Computed values

slab of Si(001) with an otherwise unterminated 2×1 surface, band of the bend of GeH bonded to three Si (2 modes per cell) at the reacting site before the step Cl* + H* → HCl(g) (at neighbouring atoms of two dimers in one row (Ge-Cl and Ge-H)), 2.4 nm² surface cell by r2SCAN+rVV10 -> harmonic band position averaged over modes with intensities as weights 555 1/cm, harmonic frequency with H replaced by D 395 1/cm
α-cristobalite SiO2(101) with 4.9 single silanols per nm², band of the bend of OH bonded to Si (the lower in wavenumber of 2 such; one mode per cell) at the reacting site before the step O-H* + SiPh(OMe)3 → O-SiPh(OMe)2* + MeOH, 1.6 nm² cell by r2SCAN+rVV10 (remark: such values missed their lab check in r2SCAN+rVV10) -> harmonic vibrational wavenumber ν̃ 905 1/cm, harmonic frequency with H replaced by D 660 1/cm